We ran HSE06 on r2SCAN geometries on As-doped Si3Ge (P-4m2, 1.5×10²¹ cm⁻³, 12.5% of Ge sites substituted) (ordered alloy, periodic array of neutral dopants, at the undoped r2SCAN lattice, no spin-orbit coupling) (remark: not checked against measurements) and found that its number of conduction electrons per impurity atom is 1 and its computed E_g (undoped host) is 0.905 eV.

We ran r2SCAN meta-GGA on Ge (Fd-3m) with Bi on 0.781% of the Ge sites (3.4×10²⁰ cm⁻³) (periodic array of neutral dopants, at the undoped r2SCAN lattice, no spin-orbit coupling, conduction band edge taken at L) (remark: not checked against measurements) and found that its number of conduction electrons per impurity atom is 1.

We ran LAK on r2SCAN geometries on In-site-doped InAs (F-43m) with 6.6×10²⁰ Si atoms per cm³ (3.7% of that sublattice) (periodic array of neutral dopants, at the undoped r2SCAN+rVV10 lattice, no spin-orbit coupling) (remark: not checked against measurements) and found that its number of conduction electrons per impurity atom is 1.

When InP (F-43m) with Se on 6.25% of the P sites (1.2×10²¹ cm⁻³) (periodic array of neutral dopants, at the undoped r2SCAN+rVV10 lattice, no spin-orbit coupling) is calculated with LAK on r2SCAN geometries (remark: not checked against measurements), the number of conduction electrons per impurity atom is 1.

We ran TASK on r2SCAN geometries on Ge-doped ZnO (P63mc, 1.39% of Zn sites substituted, 5.9×10²⁰ cm⁻³) (periodic array of neutral dopants, at the undoped r2SCAN lattice, no spin-orbit coupling) (remark: not checked against measurements) and found that its number of conduction electrons per impurity atom is 2.

When Si (Fd-3m) with Te on 0.781% of the Si sites (3.9×10²⁰ cm⁻³) (periodic array of neutral dopants, at the undoped r2SCAN lattice, no spin-orbit coupling) is calculated with TASK on r2SCAN geometries (remark: not checked against measurements), the number of conduction electrons per impurity atom is 2.

We ran LAK on r2SCAN geometries on 4H-SiC (P63mc) with a substitutional As concentration of 3.0×10²¹/cm³ (6.25% of Si lattice sites) (periodic array of neutral dopants, site beside 4 C (quasi-cubic), at the undoped r2SCAN lattice, site symmetry 3m, no spin-orbit coupling) (remark: not checked against measurements; another form is close in energy, and other methods may prefer it) and found that its number of conduction electrons per impurity atom is 1.

We ran TASK on r2SCAN geometries on crystalline germanium (Fd-3m) with 6.8×10²⁰ cm⁻³ of arsenic impurities occupying 1.56% of the lattice sites (periodic array of neutral dopants, at the undoped r2SCAN lattice, no spin-orbit coupling, conduction band edge taken at L) (remark: not checked against measurements) and found that its number of conduction electrons per impurity atom is 1.

We ran HSE06 on r2SCAN geometries on P-site-doped InP (F-43m) with 6.1×10²⁰ S atoms per cm³ (3.12% of that sublattice) (periodic array of neutral dopants, at the undoped r2SCAN+rVV10 lattice, no spin-orbit coupling) (remark: not checked against measurements) and found that its number of conduction electrons per impurity atom is 1 and its computed E_g (undoped host) is 1.393 eV.

We ran r2SCAN meta-GGA on InAs (F-43m) with 6.25% of the As atoms replaced by S (1.1×10²¹ cm⁻³) (periodic array of neutral dopants, at the undoped r2SCAN+rVV10 lattice, no spin-orbit coupling) (remark: not checked against measurements) and found that its number of conduction electrons per impurity atom is 1.

When Si-substituted β-Ga2O3 (C2/m, Si on Ga sites, Si/(Si+Ga) = 4.17 at.%, 1.6×10²¹ cm⁻³) (periodic array of neutral dopants, site beside 4 O, at the undoped r2SCAN lattice, site symmetry m, no spin-orbit coupling) is calculated with TASK on r2SCAN geometries (remark: not checked against measurements), the number of conduction electrons per impurity atom is 1.

When SiGe (F-43m) with Bi on 3.7% of the Si sites (8.7×10²⁰ cm⁻³) (ordered alloy, periodic array of neutral dopants, at the undoped r2SCAN lattice, no spin-orbit coupling) is calculated with LAK on r2SCAN geometries (remark: not checked against measurements), the number of conduction electrons per impurity atom is 1.